DFT results

| compound | symmetry | case | functional | remark | formation energy [eV] |
|---|---|---|---|---|---|
| ordered In₀.₂₅Ga₀.₂₅Al₀.₅N | Pm, no. 6 | neutral antisite Al on the In sublattice (Al_In), 32-atom cell, from the pure elements | GGA-PBEsol | - | -3.14 |
| PbGeSi₁₄ | P4̄2m, no. 111 | neutral interstitial Li atom (Liᵢ), 32-atom cell, from the pure elements | revPBE | doubtful: it includes the strain energy of another functional's geometry | 0.30 |
| GaIn₂P₃ | P3m1, no. 156 | neutral antisite Ga on the In sublattice (Ga_In) (site 1 of 4), 36-atom cell, from the pure elements | optB88-vdW | doubtful: it includes the strain energy of another functional's geometry | -0.57 |
| Al₃LuO₆ | Cm, no. 8 | neutral Al-site vacancy (V_Al) (site 2 of 3), 30-atom cell, from the pure elements | MACE-MPA-0+D3(BJ) (machine-learned potential) | - | 11.90 |
| FePI | Pmn2₁, no. 31 | neutral antisite Fe on the P sublattice (Fe_P), 24-atom cell, from the pure elements | LDA | doubtful: it includes the strain energy of another functional's geometry | 2.82 |
| Sb₂SSeTe | R3m, no. 160 | neutral native Te interstitial (Teᵢ), 35-atom cell, from the pure elements | PBE+D3(BJ) | - | 1.96 |
| MgTi2O4 | I41/amd | neutral Mg vacancy, 28-atom cell, from the pure elements | PW91 | doubtful: it includes the strain energy of another functional's geometry | 1.48 |
| ordered In₀.₅Ga₀.₅P₀.₅Sb₀.₅ | R3m, no. 160 | neutral antisite Ga on the In sublattice (Ga_In) (next to 1 P and 3 Sb), 32-atom cell, from the pure elements | r²SCAN | - | -0.33 |
| ordered Zr₀.₅Ti₀.₅N | R3̄m, no. 166 | neutral N-site vacancy (V_N), 28-atom cell, from the pure elements | PET-OMat-S (machine-learned potential) | - | 2.89 |
| ordered NiGe₀.₅Si₀.₅ | Pmm2, no. 25 | neutral interstitial H atom (Hᵢ), 32-atom cell, from the pure elements | PET-OMAD-S (machine-learned potential) | - | 0.13 |
| InZnScO₄ | R3m, no. 160 | neutral antisite In on the Sc sublattice (In_Sc), under +3% of biaxial strain in the (0001) plane, 28-atom cell, from the pure elements | SevenNet-l3i5 (machine-learned potential) | - | 4.79 |
| AuHf₂ | I4/mmm, no. 139 | neutral interstitial H atom (Hᵢ), under -0.75% of biaxial strain in the (001) plane, 27-atom cell, Hf-rich | GGA-PBEsol | - | -0.51 |
| β-GaS | P63/mmc | neutral Ga-on-S antisite, 32-atom cell, S-rich | LDA | doubtful: it includes the strain energy of another functional's geometry | 5.35 |
| Cd₃SSeTe | P3m1, no. 156 | neutral Se-site vacancy (V_Se), under -1.5% of biaxial strain in the (0001) plane (on the ordered crystal's own axes), 24-atom cell, from the pure elements | r2SCAN+D4 | doubtful: it includes the strain energy of another functional's geometry | 2.85 |
| Pb3Sn2S5 | C2/m | neutral S interstitial, 30-atom cell, from the pure elements | r²SCAN | doubtful | 1.01 |
| fluorite-type LuH2 | Fm-3m | neutral Lu vacancy, 24-atom cell, Lu-rich | r2SCAN+D3(BJ) | doubtful: it includes the strain energy of another functional's geometry | 3.57 |